DFT results

Ti substituting for Al at the Σ3 (112)[1-10] symmetric tilt grain boundary in IrAl with the CsCl structure, solute at its minimum-energy site, area per solute 0.88 nm² by r2SCAN => shortest Ti-Ir distance from the solute 2.55 Å, shortest Ti-Al distance from the solute 3.02 Å, Bader charge of the Ti solute 1.62 e, Ti solute Voronoi volume 14.4 Å^3